MgFeF6 (R-3), +1.6% biaxial strain in the (0001) plane | DFT-PBEsol | computed band gap: 0.00 eV
Al2O3 (Cmc21), +1% biaxial strain in the (001) plane | DFT-PBEsol | E(ε) − E(0): 1.770 meV atom⁻¹ | mean in-plane stress (negative in compression): 2.324 GPa
tetragonal NbMo₃ (P4₂/mmc) | hybrid DFT (HSE06) | N(E) within ~0.2 eV of EF: 0.583 states/eV per atom
tetragonal Ga₂SnTe (I4̄2d) | TM | electron effective mass m*: 0.02 mₑ
HfNCl (Pmmn) | HSE06+D3(BJ) | computed band gap: 3.26 eV [experimental value: HfNCl (β, R-3m): band gap = 3.5 eV (indirect, approximate)]
orthorhombic CaLaIrCu (Amm2) | vdW-DF-C09 | E_form: -0.36 eV/atom
rhombohedral Zr₃TaC₂N₂ (R3̄m), (0001) in-plane biaxial strain of +3%, no out-of-plane cell relaxation | hybrid DFT (HSE06) | N(E) within ~0.2 eV of EF: 0.274 states/eV per atom | E(ε) − E(0): 41.41 meV atom⁻¹ | mean in-plane stress (negative in compression): 17.44 GPa
tetragonal MgTiGa₆ (P4/mmm) | DFT-PBEsol | computed band gap: 0.00 eV
Cs3Au2Br (Immm), at 1 GPa | r²SCANh | computed Eg (direct): 3.372 eV
rhombohedral ordered Ti₃W₀.₅Mo₀.₅C₂ (R3m) | SevenNet-l3i5 (machine-learned potential) (remark: without LO-TO splitting) | highest optical phonon frequency at Γ: 676 1/cm
monoclinic ordered BCl₀.₅Br₂.₅ (Pm), at a pressure of 4 GPa | M06 | computed Eg (direct): 5.502 eV
cubic Rh₆SnSb (Fm3̄m) | hybrid DFT (HSE06) | N(E) within ~0.2 eV of EF: 0.507 states/eV per atom
monoclinic InGaAlPAs₂ (Cm) | hybrid DFT (HSE06) (remark: doubtful: it includes the strain energy of another functional's geometry) | Ga₂AlPAs₂–In₂AlPAs₂ mixing energy (Cm endmembers as reference): 2.520 meV atom⁻¹
hexagonal LiTiNO (P6̄m2), fixed LiHfNO cell | hybrid DFT (HSE06) | computed Eg (direct): 1.498 eV
MgIrAgAl (F-43m) | MACE-MPA-0 (machine-learned potential) | average volume per atom: 15.5 Å3/atom
tetragonal FeCoNi₂ (P4/mmm), +2% biaxial strain parallel to (001) | hybrid DFT (HSE06) | computed band gap: 0.00 eV
monoclinic Mg₂Bi₂O₇ (C2/m) | DFT-PBEsol | electron effective mass m*: 0.19 mₑ
GaAl3N3As (Cm) | MVS | N(E) within ~0.2 eV of EF: 0.054 states/eV per atom
orthorhombic Ta₃Au (Cmmm) | DFT-PBEsol | bulk resistivity at room temperature: 19.9 μΩ·cm
trigonal KRhSe₂ (P3̄m1) | DFT-PBEsol | compression modulus: 59 GPa
tetragonal LiLa₂CuO₂Se₂ (P4̄m2) | DFT (r2SCAN) (remark: without LO-TO splitting) | highest optical phonon frequency at Γ: 458 1/cm
monoclinic K₂ThGeSeS₃ (Pm), fixed K₂ThSnSeS₃ cell | DFT-PBEsol | minimum optical phonon frequency ω_min at the Γ point (imaginary modes negative): -99.14 1/cm | one-third of the trace of the high-frequency dielectric tensor: 6.229 | isotropically averaged refractive index n(λ → ∞): 2.496
tetragonal ordered SrMgSi₀.₅Ge₀.₅ (P4mm) | PET-OMAD-S (machine-learned potential) | second-order elastic constant C44: 30.63 GPa | ν (Hill average): 0.191 | longitudinal wave speed cL in a polycrystal: 4.862 km s⁻¹ | transverse wave speed cT in a polycrystalline solid: 3.004 km s⁻¹ | Debye temperature from elastic constants: 336.1 K
cubic ScNi₄Cd (F4̄3m) | hybrid DFT (HSE06) | average volume per atom: 13.2 Å3/atom